Computed values

Calculations on S in place of Si at the interface of MoSi2(110) on Si(001) (1.12×10¹⁴ per cm²) with r2SCAN (remark: a lone dopant may differ; an idealized interface; this method failed its lab check) yield an electron barrier of 0.28 eV and a hole barrier of 0.50 eV. With r2SCAN with HSE06 band edges, we obtain for Pt3Pb on β-Ga2O3(001) (remark: this method failed its lab check) an electron barrier of 1.35 eV and a hole barrier of 2.83 eV. Calculations on the NbP(101)/hexagonal MoTe2(0001) interface with r2SCAN+rVV10 with HSE06 band edges (remark: this method failed a lab check: a barrier's change between two metals on one substrate) yield an electron barrier of 0.34 eV and a hole barrier of 0.87 eV. With r2SCAN with HSE06 band edges, we obtain for La3In on SiGe(110) (remark: this method failed its lab check) an electron barrier of 0.67 eV and a hole barrier of 0.36 eV.